Simulation summary

Q: What does r2SCAN with a full core hole give for an O atom (of a hydroxyl; neighbours In at 2.19 Å (which has 6 O), In at 2.23 Å (5 O), In at 2.23 Å (5 O); H at 0.986 Å; 0.99 Å from the defect) at interstitial H (charge +1; as a hydroxyl; nearest metals Zn at 2.3 Å, In at 2.6 Å, In at 2.7 Å, In at 2.7 Å and In at 2.8 Å) in amorphous In-Zn oxide (In:Zn = 2:1) (remark: such values missed their lab check; a learned potential made the glass; the structure isn't a minimum in HSE06)?
A: The chemical shift of the O K absorption edge onset vs. the same atom with the defect absent is 1.72 eV and the shift in the center of gravity of the O K-edge absorption relative to the same atom without the defect is 1.00 eV.

Task: estimate the r2SCAN with a full core hole result for an O atom (neighbours Zn at 2.04 Å (which has 5 O), In at 2.07 Å (4 O), In at 2.12 Å (5 O), Zn at 2.14 Å (5 O); 2.73 Å from the defect) at an O vacancy (charge 0; the missing O was bonded to 2 In and 1 Zn; nearest metals In at 1.7 Å, In at 2.2 Å, Zn at 2.4 Å, In at 3.0 Å and In at 3.1 Å) in amorphous In-Ga-Zn oxide (In:Ga:Zn = 2:1:3) (remark: such values missed their lab check; a learned potential made the glass).
Answer: chemical shift of the O K absorption edge onset vs. the same atom with the defect absent -0.55 eV and shift in the center of gravity of the O K-edge absorption relative to the same atom without the defect 0.03 eV

Task: estimate the LAK with a full core hole on r2SCAN geometries result for an O atom (neighbours Ga at 1.75 Å (which has 3 O), Ga at 1.90 Å (4 O), Zn at 1.96 Å (4 O); 2.95 Å from the defect) at an O vacancy (charge +2; the missing O was bonded to 2 In and 1 Ga; nearest metals In at 2.4 Å, Ga at 2.5 Å, In at 2.6 Å, Ga at 3.2 Å and In at 3.4 Å) in amorphous InGaZnO4 of low density (5.24 g/cm³) (remark: such values missed their lab check; a learned potential made the glass).
Answer: chemical shift of the O K absorption edge onset vs. the same atom with the defect absent -1.59 eV and shift in the center of gravity of the O K-edge absorption relative to the same atom without the defect -0.02 eV